* CdHg₂Zn₂Te₅ (space group C2, monoclinic), (100) facet, 5.0 Å thick: HSE calculated band gap E_g 2.59 eV
* Ta2NbC3 (space group P-3m1), (10-10) surface, 8.2 Å film: MS1 calculated band gap E_g 0.00 eV
* Mn₃Co₂, (001) film, t_film ≈ 9 Å, surface ∥ parent {11-21}_hex, Fe replacing the outermost Co: GGA-PBEsol (remark: doubtful) calculated band gap E_g 0.00 eV
* PdAuAg (space group C2, monoclinic), (100) facet, 9.2 Å thick: r²SCAN+SOC calculated band gap E_g 0.00 eV